First-principles data

| formula | space group | system | theory | remark | result |
|---|---|---|---|---|---|
| ZnSnO3 | C2/m | -1% uniaxial strain along [010] | DFT-PBEsol | - | energy relative to the unstrained cell 0.919 meV/atom; uniaxial stress, positive in tension -2.256 GPa |
| Ba2LaNbO6 | C2/m | -1.5% uniaxial strain along [001] | PET-OMAD-S (machine-learned potential) | - | energy relative to the unstrained cell 1.397 meV/atom; uniaxial stress, positive in tension -1.833 GPa |
| orthorhombic CdZn2O3 | #44 | biaxially strained by -0.75% in the (100) plane | PET-OMAD-S (machine-learned potential) | - | energy relative to the unstrained cell 0.754 meV/atom; mean in-plane stress, positive in tension -1.256 GPa |
| willemite-II Si3N4 | #220 | biaxially strained by +3% in the (111) plane | BLYP | - | energy relative to the unstrained cell 30.26 meV/atom; mean in-plane stress, positive in tension 15.15 GPa |
| ordered WS1.5Se0.5 | - | 2D form, εxx = +3%, other strain components zero, x ∥ shortest lattice vector | PET-OMat-S (machine-learned potential) | - | energy relative to the unstrained cell 10.18 meV/atom; uniaxial stress, positive in tension 3.518 N/m |
| tetragonal CoAgAl | #107 | uniaxially strained by +1.6% along [001], zero transverse strain | PET-OMAD-S (machine-learned potential) | - | energy relative to the unstrained cell 1.671 meV/atom; uniaxial stress, positive in tension 2.475 GPa |
| monoclinic CoNiGeSi | #4 | biaxially strained by -2% in the (001) plane | PET-OMat-S (machine-learned potential) | - | energy relative to the unstrained cell 6.949 meV/atom; mean in-plane stress, positive in tension -4.686 GPa |
| cubic TiSiO4 | #216 | applied [110]–[001] shear of +2.4% | DFT-r2SCAN | doubtful: it includes the strain energy of another functional's geometry | energy relative to the unstrained cell 1.460 meV/atom |
| orthorhombic RuMnO4 | #47 | biaxially strained by -1% in the (001) plane | SevenNet-l3i5 (machine-learned potential) | - | energy relative to the unstrained cell 3.304 meV/atom; mean in-plane stress, positive in tension -5.335 GPa |
| hexagonal Zn2InAlO5 | #194 | (0001) in-plane biaxial strain of +2%, no out-of-plane cell relaxation | DFT-PBEsol | - | energy relative to the unstrained cell 10.11 meV/atom; mean in-plane stress, positive in tension 6.792 GPa |
| GeSiO4 | Cmmm | -1% biaxial strain in the (100) plane | PET-OMAD-S (machine-learned potential) | - | energy relative to the unstrained cell 3.686 meV/atom; mean in-plane stress, positive in tension -7.044 GPa |
| alpha-cristobalite GeO2 | - | under uniaxial strain of -0.5% in the [110] direction | DFT-PBEsol | - | energy relative to the unstrained cell 0.089 meV/atom; uniaxial stress, positive in tension -0.157 GPa |
| cubic Li2CuSb | #216 | biaxially strained by +2% in the (001) plane | revPBE | - | energy relative to the unstrained cell 2.274 meV/atom; mean in-plane stress, positive in tension 1.138 GPa |
| tetragonal Al2NP | #115 | biaxially strained by +0.8% in the (110) plane | DFT-PBEsol | - | energy relative to the unstrained cell 1.083 meV/atom; mean in-plane stress, positive in tension 1.500 GPa |
| cubic Ge7C | #215 | biaxially strained by +1.5% in the (001) plane | SevenNet-l3i5 (machine-learned potential) | - | energy relative to the unstrained cell 2.028 meV/atom; mean in-plane stress, positive in tension 1.036 GPa |
| hexagonal ordered Mg0.5Zn0.5O | #187 | biaxially strained by -0.5% in the (10-10) plane | WC | - | energy relative to the unstrained cell 0.245 meV/atom; mean in-plane stress, positive in tension -0.694 GPa |
| monoclinic InGa2AlO6 | #8 | biaxially strained by +2% in the (010) plane | MACE-MPA-0 (machine-learned potential) | - | energy relative to the unstrained cell 7.830 meV/atom; mean in-plane stress, positive in tension 5.284 GPa |
| monoclinic Cd4ZnSeS4 | #8 | uniaxially strained by +2.4% along [010], zero transverse strain | Stillinger-Weber (force field) | - | energy relative to the unstrained cell 5.076 meV/atom; uniaxial stress, positive in tension 2.751 GPa |
| tetragonal YScPb | #139 | biaxially strained by -2.25% in the (001) plane | PET-OMAD-S (machine-learned potential) | - | energy relative to the unstrained cell 9.928 meV/atom; mean in-plane stress, positive in tension -2.751 GPa |
| rhombohedral SnGeSi12 | #160 | biaxially strained by +1.5% in the (0001) plane | PET-MAD-S 1.6 (machine-learned potential) | - | energy relative to the unstrained cell 5.431 meV/atom; mean in-plane stress, positive in tension 2.639 GPa |
| trigonal Ge2Si | #156 | biaxially strained by +4.5% in the (0001) plane | DFT-PBEsol | - | energy relative to the unstrained cell 45.33 meV/atom; mean in-plane stress, positive in tension 6.725 GPa |
| trigonal SnSi5C4Ge2 | #156 | under uniaxial strain of -0.5% in the [1-100] direction | PET-OMat-S (machine-learned potential) | - | energy relative to the unstrained cell 0.193 meV/atom; uniaxial stress, positive in tension -0.838 GPa |
| BaFe2S4 | P6322 | +1% uniaxial strain along [11-20] | PET-OMat-S (machine-learned potential) | - | energy relative to the unstrained cell 0.057 meV/atom; uniaxial stress, positive in tension 0.060 GPa |
| hexagonal InAlS3 | #194 | under uniaxial strain of -0.5% in the [11-20] direction | DFT (LDA) | - | energy relative to the unstrained cell 0.103 meV/atom; uniaxial stress, positive in tension -0.332 GPa |
| orthorhombic ZnHgSSe | #25 | (001) in-plane biaxial strain of +3%, no out-of-plane cell relaxation | DFT-r2SCAN | - | energy relative to the unstrained cell 16.39 meV/atom; mean in-plane stress, positive in tension 3.474 GPa |
| trigonal Ti3CN2 | #164 | biaxially strained by +1.5% in the (0001) plane | GFN1-xTB (tight binding) | - | energy relative to the unstrained cell 5.811 meV/atom; mean in-plane stress, positive in tension 6.199 GPa |
| γ-GeTe | Pnma | +2% biaxial strain in the (001) plane, other dimensions held | r2SCAN+rVV10 | - | energy relative to the unstrained cell 4.260 meV/atom; mean in-plane stress, positive in tension 1.334 GPa |
| ScGa3O6 | Cm | +3% biaxial strain in the (001) plane, other dimensions held | GFN1-xTB (tight binding) | - | energy relative to the unstrained cell 15.68 meV/atom; mean in-plane stress, positive in tension 7.316 GPa |
| AlN | - | biaxially strained by -0.8% in the (10-10) plane | CHGNet 0.3.0+D3(BJ) (machine-learned potential) | - | energy relative to the unstrained cell 1.086 meV/atom; mean in-plane stress, positive in tension -1.954 GPa |
| zincblende BP | #216 | uniaxially strained by -3% along [110], zero transverse strain | CHGNet 0.3.0 (machine-learned potential) | - | energy relative to the unstrained cell 6.587 meV/atom; uniaxial stress, positive in tension -5.950 GPa |
| orthorhombic TiW2NbO8 | #47 | under uniaxial strain of +3% in the [010] direction | MACE-MPA-0 (machine-learned potential) | doubtful: it relaxed to a cell whose proportions differ from the given one's by over 8% | energy relative to the unstrained cell 8.524 meV/atom; uniaxial stress, positive in tension 7.718 GPa |
| tetragonal MgScSe2I | #119 | applied [001]–[100] shear of +2.25% | DFT-PBEsol | - | energy relative to the unstrained cell 0.492 meV/atom; shear stress 0.245 GPa |